- amorphous oxide of In and Ga in the atomic ratio 1:5, Ga atom (bonded to 5 O; 3.31 Å from the defect) at interstitial H (charge -1; as a hydroxyl; nearest metals Ga at 2.6 Å, Ga at 2.6 Å, Ga at 2.7 Å, Ga at 2.8 Å and Ga at 2.8 Å): r²SCAN (remark: such values missed their lab check; a learned potential made the glass; metals trap two of the electrons, and in HSE06 such forms are almost never as stable as charge +1; includes a lasting rearrangement of the glass; the sign means little, as η is near 1) ⁷¹Ga quadrupolar coupling constant C_Q 12.9 MHz, electric field gradient asymmetry parameter 0.92
- InGaZnO4 in the amorphous state, In atom (bonded to 6 O; 2.79 Å from the defect) at interstitial H (charge -1; as a hydroxyl; nearest metals Ga at 2.5 Å, Ga at 2.7 Å, In at 2.8 Å, Ga at 3.2 Å and Zn at 3.2 Å): r²SCAN (remark: not checked against measurements; a learned potential made the glass; it may ionize in a larger cell; metals trap two of the electrons, and in HSE06 such forms are almost never as stable as charge +1; includes a lasting rearrangement of the glass; without the cell's charged background, about 0.2 eV higher per unit of positive charge; with the core hole its sign may differ) initial-state In 1s core-level binding energy shift relative to the In average in the defect-free film 0.14 eV, initial-state In 1s core-level binding energy shift relative to the same atom in the defect-free structure -0.18 eV
- AlMe2Cl adsorbate on pristine AlN(10-10), molecularly adsorbed at 1.08 per nm²: ωB97M-V//r2SCAN+rVV10 (remark: not checked against measurements; counts from the monomer, though the vapour can be largely dimers; at best metastable, as a reacted form is lower in r2SCAN+rVV10) adsorption energy (negative if bound) -3.51 eV
- cubic ZrN (zirconium mononitride) in Fm-3m, vacancy-assisted silicon migration, replacing zirconium, with a zirconium-site vacancy as its partner: optB86b-vdW on r2SCAN geometries (remark: not checked against measurements) solute–vacancy binding energy (positive = attractive) 0.37 eV
- Si-terminated IrSi(011) slab (axes b < a < c) carrying adsorbed CO: rev-vdW-DF2 d(C_ads–Ir_surf), shortest 2.01 Å, C–O bond length in the adsorbate 1.18 Å
- interstitially O-doped Σ9 (114)[1-10] symmetric tilt GB of bcc Mo, one O atom per 0.21 nm² of GB area, tension normal to the GB at 0 K, lateral lattice parameters fixed, 36-site bicrystal, minimum width 4.5 Å, GB spacing 14 Å: r²SCAN (remark: not checked against measurements) ideal tensile strength change Δσ_max/σ_max(clean GB) -20.2 %
- a-Si3N4 surface bearing 4.3 NH2 groups and 4.3 NH groups per nm², reaction N-H* + Ru(tmm)(CO)3 → N-Ru(CO)3(tmm·H)* (Ru(tmm)(CO)3 = tricarbonyl(trimethylenemethane)ruthenium) at a full inhibitor layer of benzoic acid (bound by PhCOOH + NH2* → C7H5O2* + NH3; 4.3 per nm²), less one molecule per cell,, surface cell area 1.16 nm², p = 10 Pa: transition-state theory on rev-vdW-DF2//r2SCAN+rVV10 (remark: not checked against measurements; from a constrained structure, not a true saddle; its edge-sharing tetrahedra may be unusually reactive; one patch of a glass that a learned potential made; the product can fall back, so it assumes a further step that takes 1 s; the slab has a lower form; the true top may be higher; with estimated vibrations) log10(r_net / s⁻¹) per site at 150 °C, competing reactions neglected -36.9, log10(r_net / s⁻¹) per site at 250 °C, competing reactions neglected -32.5, log10(r_net / s⁻¹) per site at 350 °C, competing reactions neglected -29.4
- H in place of O in a stack of (010) monoclinic HfO2 between (110) W electrodes, site coordinated to 1 Hf and 2 W, 1.5 Å from the electrode's surface plane at interface 1, 9.4×10¹³ cm⁻²: LAK (remark: one site in one model; includes another atom's leaving its site; not checked against measurements) defect formation energy at the electrode Fermi level, referenced to H2 and O2 molecules 3.64 eV